{"formula": "yttrium aluminum garnet (YAG)", "case": "Y-site Nb (Nb_{Y})", "xc": "DFT-r2SCAN", "nearest-neighbor Nb-O distance (charge state -1) [Å]": 2.33, "Nb displacement from the ideal lattice site, charge state -1 [Å]": 0.00}